DFT results

crystal  space group  method  result
ordered In<sub>0.5</sub>Ga<sub>0.5</sub>AlO<sub>3</sub>  C2/c, #15  r2SCAN  mean Bader charge (In) 1.99 e; mean Bader charge (Ga) 1.92 e; mean Bader charge (Al) 2.58 e; mean Bader charge (O) -1.51 e
FrRbH<sub>2</sub>  P4/mmm, #123  r2SCAN+rVV10  mean Bader charge (Fr) 0.74 e; mean Bader charge (Rb) 0.79 e; mean Bader charge (H) -0.77 e
Ca<sub>5</sub>As<sub>2</sub>  P-1, #2  r2SCAN+rVV10  mean Bader charge (Ca) 1.12 e; mean Bader charge (As) -2.30 e
Ti<sub>5</sub>PdZn<sub>2</sub>  I4/mmm, #139  r2SCAN  mean Bader charge (Ti) 0.83 e; mean Bader charge (Pd) -2.16 e; mean Bader charge (Zn) -1.00 e